Simulation summary

the Ru(10-12) GB with O_i at site 1 was studied in LDA (CP2K, on a learned potential's structure, grid ry: 600, mesh ang: 28, transmission mesh ang: 130), where its specific resistance γ_R equals 0.73 fΩ m².
O adsorbed on monolayer Mo on Ag/Au(111) was studied in BEEF-vdW (Quantum ESPRESSO, free layers: 2, k points: 12, layers: 6), where its adsorption energy ΔE_O at θ = 1/4 ML equals -4.68 eV.
the insertion of AlF into the H3Si–NH2 bond was studied in CCSD(T) at the basis limit, where its complex binding energy equals 23.77 kJ mol⁻¹, its barrier to insertion equals 71.91 kJ mol⁻¹ and its energy of reaction equals -107.95 kJ mol⁻¹.
oxygen adsorbed on a single atomic layer of technetium on iridium (111) subjected to +1% strain was studied in the mean of r2SCAN and BEEF-vdW, where its adsorption energy ΔE_O at θ = 1/4 ML equals -3.81 eV and its energy cost of switching the first and second atomic layers with O on the surface equals 0.44 eV atom⁻¹.
Within DFT (r2SCAN), an amorphous Ni0.50Si0.50 contact on Si (sample 3) with B in place of the Si atom at site 1 in the film (adjacent to 1 Ni and 3 Si) is found to have a ΔV on dopant incorporation of -8.45 Å³, an energy left over after taking out the dopant atom of 0.00090 eV and a magnitude of the residual volume change ΔV_res after dopant removal of 0.040 Å³.
Within PET-MAD (a learned potential), S hopping along Si³⁺-O-Si⁴⁺ at a Si(110)/SiO2 interface, model C (across 13: Si-O-Si 136°) is found to have an E_m of 1.19 eV.
B for Si in plane 2 (site 1, with 1 Ti and 4 Si as neighbours) at a contact of amorphous Ti0.50Si0.50 on Si, sample 11 was studied in a tunnelling model on HSE06 + spin-orbit coupling, where its log₁₀ of contact resistivity ρ_c in Ω-cm² equals -8.62.
Ge transfer between bridging O atoms on the same Si⁴⁺ (Si–O–Si angles 137° and 138°) around site 79 in a-SiO2 model A was studied in HSE06 (VASP, on relaxed structures, arrangements: 2, test path: True), where its E_m equals 0.92 eV.